Calculated properties

## Ba1 O6 Rh1 Ta1 [P312]
r2SCAN shifted to the HSE06 gap results
optical absorption coefficient for vertical transitions at a wavelength of 589 nm: 6.1 per μm

## Ba2 Ga1 Ir2 [C2/c], 193Ir Mössbauer parameters
r2SCAN meta-GGA results
ΔEQ(Ir): -3.76 mm/s
iridium electric field gradient (Vzz): -23.3 ×10²¹ V/m²
Ir quadrupolar asymmetry parameter ηQ: 0.54

## Cu1 Mn1 Zn4 [P4/mmm]
r2SCAN + SOC results
orbital moment of Mn for c-axis magnetisation: 0.008 μB
orbital moment per Mn atom (M ∥ a): 0.008 μB

## CuCdAlTe3 [Cm]
GW (G0W0 from r2SCAN) results
calculated smallest direct band-gap energy Eg,dir: 1.67 eV
calculated SOC-corrected band gap: 1.58 eV
calculated lowest direct energy gap with spin–orbit effects: 1.58 eV

## Ag1 Cr4 Ga1 S8 [F-43m]
r2SCAN + SOC results
MAE: -0.019 meV per magnetic atom

## Eu4 Ir1 [I4_1/amd], 193Ir Mössbauer parameters
r2SCAN meta-GGA results
ΔEQ(Ir): -2.53 mm/s
iridium electric field gradient (Vzz): -16.4 ×10²¹ V/m²
Ir quadrupolar asymmetry parameter ηQ: 0.00

## P-3m1 SrZn2As2(0001) on Fm-3m PbS(111)
r2SCAN+rVV10 with HSE06 band edges results
remark: this method missed its lab check
VBO (SrZn2As2 relative to PbS): -0.15 eV
CBO (SrZn2As2 relative to PbS): 0.63 eV

## monoclinic Bi2Se3O10(100) grown on tetragonal HfO2(100)
r2SCAN+rVV10 with HSE06 band edges results
remark: this method missed its lab check
VBO (Bi2Se3O10 relative to HfO2): -0.13 eV
CBO (Bi2Se3O10 relative to HfO2): -1.99 eV

## W/CdZnTe2(001) Schottky junction
r2SCAN with HSE06 band edges results
remark: this method failed a lab check: a barrier's change between two contacts on one III–V crystal; this method failed a lab check: a barrier's change between two nitrides or other such compounds on Si or Ge
electron injection barrier: 1.00 eV
hole injection barrier: 0.47 eV

## Sc2O2Se [P63/mmc]
r2SCAN + SOC results
ni at 600 K: 1.6e+14 per cm³

## Ga3 Ti3 V2 [Immm]
r2SCAN + SOC results
magneto-crystalline anisotropy energy density K_MCA: 0.059 MJ/m³
MAE: 0.022 meV per magnetic atom

## Ge1 Hg2 I6 [C2/m]
r2SCAN+rVV10 results
mercury electric field gradient (Vzz): -11.7 ×10²¹ V/m²
Hg quadrupolar asymmetry parameter ηQ: 0.96
unsigned quadrupole coupling constant (QCC) of Hg: 110 MHz
position of the highest-frequency peak in the mercury NQR spectrum: 62.6 MHz